rev-vdW-DF2 gives the reaction Ru(PhEt)* → Ru* + PhEt* on Ru(0001) (PhEt: ethylbenzene) (remark: this method missed its lab check; DFT didn't follow the whole path) an activation barrier relative to the adsorbed reactant of 0.77 eV. rev-vdW-DF2 predicts that the reaction CNH2* → CNH* + H* on Si-terminated ZrSi2(021) (axes c < a < b) (remark: this method missed its lab check) has an activation barrier relative to the adsorbed reactant of 0.83 eV.